First-principles data

Within RPBE//r2SCAN+rVV10, the reaction H* + H* → H2(g) (recombinative desorption; both atoms leave one Si atom) with both atoms from the first of two neighbouring top atoms that aren't dimerised (SiH-H and SiH-H) on H-passivated Si(001)-(2×1) with −3.0% biaxial in-plane strain (surface cell area 2.22 nm²) (remark: r2SCAN+rVV10 missed its lab check on barriers) is found to have an E_act, greatest rise from an energy minimum to a first-order saddle point of 1.87 eV and a reverse reaction barrier, largest minimum-to-saddle-point rise of 0.64 eV.
The etch step (*Ge)(*Si)(*SiH)GeF + HF(g) + H2O(g) → (*Ge)(*SiH)GeF2 + *SiH + H2O(g) (HF breaking the Ge-Si back bond, with H2O as the proton's relay) on Si0.5Ge0.5(100)-(2×1), with one H on each dimer atom (at the Ge that starts bonded to F at 1.77, Si at 2.40, Si at 2.47 and Ge at 2.44 Å, whose 2.40 Å bond breaks, 1.22 nm² cell) was studied in HSE06-D3(BJ)//r2SCAN+rVV10 with a ωB97M-V cluster correction (remark: r2SCAN+rVV10 missed its lab check on barriers; one random arrangement of the alloy), where its E_act (adsorbed reactants → TS) equals 2.04 eV, its relative TS energy (separated reactants = 0) equals 1.09 eV and its E_a,rev (from adsorbed products) equals 1.61 eV.
The etch step (*Ge)(*GeH)2Ge(NH2) + HCl(g) → (*Ge)(*GeH)GeCl(NH2) + *GeH2 (HCl breaking the Ge-Ge chain bond) on (110)-oriented germanium in which every top surface atom carries one H atom (1.36 nm² supercell) was studied in HSE06-D3(BJ)//r2SCAN+rVV10 (remark: r2SCAN+rVV10 missed its lab check on barriers; a higher saddle may lie on the way; a proton is already shared or passed in the adsorbed state), where its E_act (adsorbed reactants → TS) equals 2.11 eV.
Within rev-vdW-DF2//r2SCAN+rVV10, the reaction Ga-O-H* + AlMe3 → Ga-O-AlMe2* + CH4 (next cycle's ligand exchange; following O-H* + GaMe3 → O-GaMe2* + CH4 and then O-GaMe2* + H2O → O-GaMe(OH)* + CH4 and then O-GaMe(OH)* + H2O → O-Ga(OH)2* + CH4; the grafted Ga is bonded to one O and one OH of the surface) on α-cristobalite SiO2(101) with 4.9 single silanols per nm² (1.63 nm² cell) (remark: r2SCAN+rVV10 missed its lab check on barriers; the starting surface has a lower form) is found to have an E_act (adsorbed reactants → TS) of 0.75 eV, a relative energy of the TS (separated reactants = 0) of -0.54 eV and an activation barrier for the reverse reaction, starting from the adsorbed products of 1.48 eV.
The reaction H* + H* → H2(g) (recombinative desorption) at two top atoms that face each other across a trough (Ga-H and N-H) on otherwise clean (10-10)-oriented GaN surface (surface cell area 1.32 nm²) was studied in r2SCAN+rVV10 (remark: this method missed its lab check on barriers), where its energy barrier equals 1.40 eV, its E_a,rev (from adsorbed products) equals 0.12 eV and its E_a,overall incl. desorption (largest energy increase from any state to a later one) equals 1.44 eV.
Within HSE06-D3(BJ)//r2SCAN+rVV10, the etch step (*N)3Si(NH2) + HF(g) → (*N)2SiF(NH2) + *NH (HF breaking the Si-N back bond) on β-Si3N4(10-10) with 4.5 NH2 and 4.5 NH per nm² (1.32 nm² cell) (remark: r2SCAN+rVV10 missed its lab check on barriers; a higher saddle may lie on the way) is found to have an E_act (adsorbed reactants → TS) of 1.82 eV, a relative TS energy (separated reactants = 0) of 0.99 eV and an energy barrier for the reverse reaction of 1.37 eV.
The reaction SiH2Cl* → SiH2* + Cl* (further dissociation; following SiH2Cl2 → SiH2Cl* + Cl*; the grafted Si is bonded to three Co of the surface) on bare Co(0001) (0.84 nm² cell) was studied in rev-vdW-DF2//r2SCAN+rVV10 (remark: not checked against measurements), where its energy barrier equals 0.19 eV and its activation energy for the back reaction equals 0.36 eV.
The reaction Si2H6(g) → SiH3* + SiH3* (dissociative adsorption; SiH3 goes to the Ga atom and SiH3 to the As atom) at two bonded surface atoms (bare Ga and bare As) on clean cation-polar (A) GaAs(111)-2×2 surface (surface cell area 1.66 nm²) was studied in r2SCAN+rVV10 (remark: this method missed its lab check on barriers), where its barrier height referenced to the adsorbed state equals 1.65 eV, its saddle-point energy relative to the separated reactants equals 1.26 eV, its activation energy for the back reaction equals 1.58 eV and its overall activation energy, largest rise from any state to a later one equals 1.65 eV.
The reaction La-O + H2 → La-H + H-O of one molecule with one La-O bond in amorphous phase of La2O3 (at the bond site of the lowest-energy saddle point identified) was studied in r2SCAN+rVV10 (remark: barely checked against measurements; a learned potential made the glass; probably about 0.2 eV too low, to judge by coupled cluster on molecules; the search is unsure in glasses with a metal; not counting bonds whose product is barely a minimum; the attacked bond doesn't fully break), where its E_act with respect to the molecule's most favorable state next to the bond equals 0.10 eV.
The reaction O-SnMe3* + H2O → O-SnMe2(OH)* + CH4 (co-reactant's ligand exchange; following O-H* + SnMe4 → O-SnMe3* + CH4; the grafted Sn is bonded to one O of the surface) on hydroxylated rutile SnO2(110) with 4.7 terminal and 4.7 bridging OH groups per nm² (surface cell area 1.29 nm²) was studied in RPBE//r2SCAN+rVV10 (remark: r2SCAN+rVV10 missed its lab check on barriers; other bonds change too; sensitive to the slab's thickness), where its barrier height referenced to the adsorbed state equals 1.62 eV, its saddle-point energy relative to the separated reactants equals 1.34 eV and its E_a,rev (from adsorbed products) equals 2.08 eV.
The etch step *MoI + *I → MoI2(g) (the Mo is an adatom, and takes I from the terrace) on Mo(110) with a terrace I coverage of 0.9 nm⁻² (surface unit cell of 1.12 nm²) was studied in r2SCAN+rVV10 (remark: not checked against measurements; a higher saddle may lie on the way), where its reaction barrier equals 0.30 eV and its reverse activation barrier relative to the adsorbed products equals 0.14 eV.
Within r2SCAN on r2SCAN+rVV10 geometries, the reaction Ga-O + NH3 → Ga-NH2 + H-O of one molecule with one Ga-O bond in amorphous InGaZnO4 (at one 1.84 Å bond picked as typical, with the attacked Ga bonded to 4 O, and the leaving O to 2 Ga and 1 Zn at angles of 118° and 122° to the bond) (remark: barely checked against measurements; a learned potential made the glass; other bonds change too; probably about 0.2 eV too low, to judge by coupled cluster on molecules; the search is unsure in glasses with a metal; includes the molecule's move from another atom, where it may react more easily; the attacked bond doesn't fully break) is found to have an E_act with respect to the molecule's most favorable state next to the bond of 1.82 eV.